First-principles data

| formula | symmetry | theory | L* value | CIELAB a* | colour coordinate b* | C* |
|---|---|---|---|---|---|---|
| orthorhombic TmNiGe2 | Cmcm | r2SCAN | 75 | 0.00 | 0.00 | 0.00 |
| trigonal ScZr3C2Te2 | P3m1 | r2SCAN | 68 | 3 | 2 | 3 |
| tetragonal CuAu6 | P4/mmm | r2SCAN | 82 | 3 | 8 | 8 |
| rhombohedral AgTi3Se6 | R-3 | r2SCAN | 61 | 8 | 0.00 | 8 |